First-principles data

- CaMgFe4O6 (space group C2/m): HSE06 formation energy per atom -1.96 eV atom⁻¹
- Pd3Pt3Ag2 (space group C2/m): PBEsol formation energy per atom -0.02 eV atom⁻¹
- Ti2N2O (space group I4/mmm): PBEsol formation energy per atom -2.03 eV atom⁻¹
- RbAgI2O6 (space group Pm): r2SCAN formation energy per atom -0.64 eV atom⁻¹
- A15 Mo3Sn (space group Pm-3n): PBEsol formation energy per atom 0.01 eV atom⁻¹
- ScInN2 (space group Pmm2): PBEsol formation energy per atom -0.90 eV atom⁻¹
- Cs2CdZnP2 (space group P-6m2): PBEsol formation energy per atom -0.34 eV atom⁻¹
- Ga3Al3B2As8 (space group R3m): PBEsol+D3(BJ) (remark: doubtful: it includes the strain energy of another functional's geometry) formation energy per atom -0.09 eV atom⁻¹
- Hf2N (space group P-3m1): PET-OMat-S (machine-learned potential) formation energy per atom -1.28 eV atom⁻¹
- LaNiSn2Ge (space group I4mm): r2SCAN formation energy per atom -0.56 eV atom⁻¹
- Cd3PI3 (space group Pm): LDA formation energy per atom -0.59 eV atom⁻¹
- Mg6PdIn2 (space group P-62m): PBEsol formation energy per atom -0.27 eV atom⁻¹
- Pb4Se3Te (space group Cmmm): LAK formation energy per atom -0.65 eV atom⁻¹
- Cu2ZnGeSe2STe (space group P1): r2SCAN formation energy per atom -0.39 eV atom⁻¹
- V2WGe2Si4 (space group C222): BLYP (remark: doubtful: it includes the strain energy of another functional's geometry) formation energy per atom 0.11 eV atom⁻¹
- CsZnSb (space group P-6m2): LAK formation energy per atom -0.53 eV atom⁻¹
- SrSn2 (space group P-3m1): SG4 formation energy per atom -0.56 eV atom⁻¹
- LaAuO3 (space group R-3c): r2SCAN formation energy per atom -1.78 eV atom⁻¹
- RbYSTe (space group R3m): vdW-DF-cx formation energy per atom -1.70 eV atom⁻¹
- VAg (space group Pmma): PBEsol formation energy per atom 0.38 eV atom⁻¹
- Nb4VW3Al4 (space group P2/m): SCAN (remark: doubtful: it includes the strain energy of another functional's geometry) formation energy per atom -0.17 eV atom⁻¹
- HfZr5N6 (space group P4/mmm): r2SCAN formation energy per atom -1.93 eV atom⁻¹
- MgZn3STe3 (space group Pmm2): MS0 formation energy per atom -0.68 eV atom⁻¹
- In3GaP3As (space group R3m): SOGGA formation energy per atom -0.17 eV atom⁻¹